Simulation summary

We ran SCAN on hexagonal LuGaO₃ (space group P6₃/mmc) and found that its mh* (harmonic average over directions) is 1.178 mₑ. When Li2GaAlTe4 (space group I-4) is calculated with PBE, the mh* (harmonic average over directions) is 0.384 mₑ. We ran PBE on monoclinic Li₂GaAlO₄ (space group C2/m) (-1.5% biaxial strain in the (010) plane) (remark: doubtful) and found that its mh* (harmonic average over directions) is 1.676 mₑ. We ran PBEsol on RbLiTa2O6 (space group Fm-3m) (at 7.5 GPa) (remark: doubtful) and found that its mh* (harmonic average over directions) is 1.468 mₑ. When monoclinic ZrGeSi₂O₈ (space group Pm) is calculated with PBEsol, the mh* (harmonic average over directions) is 1.653 mₑ, the GH is 142.6 GPa and the Young's modulus (Voigt–Reuss–Hill average) is 359.1 GPa. We ran r²SCAN+rVV10 on SnGe4SeTe4 (space group Cm) and found that its mh* (harmonic average over directions) is 0.174 mₑ. We ran r2SCAN on trigonal Cu₂InScO₄ (space group P3̄m1) (remark: doubtful) and found that its mh* (harmonic average over directions) is 3.210 mₑ. When monoclinic BiSbS₃ (space group C2) (+2.4% biaxial strain in the (100) plane) is calculated with PBE, the mh* (harmonic average over directions) is 1.139 mₑ, the ΔE vs. the undeformed cell is 3.209 meV/atom and the direction-averaged in-plane stress σip (positive for tension) is 0.812 GPa. We ran WC on cubic LiZnP (space group F4̄3m) and found that its mh* (harmonic average over directions) is 0.218 mₑ. We ran PBE on tetragonal NaScTe₂ (space group I4/mcm) and found that its mh* (harmonic average over directions) is 0.536 mₑ. When rutile GeO2 (space group P42/mnm) is calculated with PBE, the mh* (harmonic average over directions) is 1.315 mₑ. When tetragonal K₂PdCl₄ (space group P4/mmm) (+2.4% biaxial strain in the (100) plane) is calculated with PBEsol (remark: doubtful), the mh* (harmonic average over directions) is 5.487 mₑ. We ran MS2 on rhombohedral K₄CdP₂ (space group R3̄m) (+1.6% uniaxial strain along [11-20], other dimensions held) (remark: doubtful) and found that its mh* (harmonic average over directions) is 2.364 mₑ. We ran LDA on KBBF (KBe₂BO₃F₂) (space group R32) (-1.5% biaxial strain in the (0001) plane) and found that its mh* (harmonic average over directions) is 2.111 mₑ. When MgZn3O4 (space group R3m) (+1% uniaxial strain along [1-100]) is calculated with PBEsol, the mh* (harmonic average over directions) is 0.561 mₑ, the ΔE vs. the undeformed cell is 0.389 meV/atom and the σ (uniaxial, tension positive) is 1.167 GPa. We ran GLLB-SC on monoclinic AlB₃N₄ (space group Pm) (remark: doubtful) and found that its mh* (harmonic average over directions) is 0.921 mₑ. We ran PBEsol+U on tetragonal Mg₄ZnSe₅ (space group I4/m) (remark: doubtful) and found that its mh* (harmonic average over directions) is 0.320 mₑ. When rhombohedral Ba₂HgB₂O₆ (space group R3̄m) (at 2.5 GPa) is calculated with PBE (remark: doubtful), the mh* (harmonic average over directions) is 1.434 mₑ. We ran PBE+D3 on trigonal Al₃As₂Sb (space group P3m1) and found that its mh* (harmonic average over directions) is 0.274 mₑ. We ran PBEsol on tetragonal AlPO₄ (space group I4̄) and found that its mh* (harmonic average over directions) is 3.915 mₑ. We ran PBEsol on trigonal MgCd₃Zn₂S₆ (space group P3m1) and found that its mh* (harmonic average over directions) is 0.444 mₑ, its GH is 20.75 GPa, its Young's modulus (Voigt–Reuss–Hill average) is 56.27 GPa, its C11 is 91.62 GPa and its C12 is 51.63 GPa. We ran r2SCAN on hexagonal MoSn₂ (space group P6₄22) and found that its mh* (harmonic average over directions) is 0.753 mₑ. We ran PBEsol on monoclinic PtPdF₈ (space group C2) (+0.5% uniaxial strain along [100]) (remark: doubtful) and found that its mh* (harmonic average over directions) is 3.316 mₑ. We ran r2SCAN on monoclinic LiAg₃Al₄O₈ (space group C2) and found that its mh* (harmonic average over directions) is 4.308 mₑ.